Simulation summary

Within GGA-PBEsol, scandium indium nitride (ScIn2N3) [Immm] is found to have a volume of 12.2 Å³ per atom.
Within GGA-PBEsol, intermetallic Ta2WCu [P4/mmm] is found to have a volume of 15.7 Å³ per atom.
Within GGA-PBEsol, CmO2 [Fm-3m] is found to have a volume of 12.8 Å³ per atom.
Sr8S2Te5Se [Immm] was studied in HSE, where its volume equals 34.3 Å³ per atom.
hafnium manganese rhodium germanide (HfMnRhGe) [F-43m] was studied in r²SCAN, where its volume equals 14.4 Å³ per atom.
SrCaAg4Al4 [Imma] was studied in GGA-PBEsol, where its volume equals 20.8 Å³ per atom.
hafnium tin selenide (HfSn2Se6) [P-31m] was studied in rev-vdW-DF2, where its volume equals 26.0 Å³ per atom.
intermetallic BaPtSn3 [Fmm2] was studied in GGA-PBEsol, where its volume equals 26.4 Å³ per atom.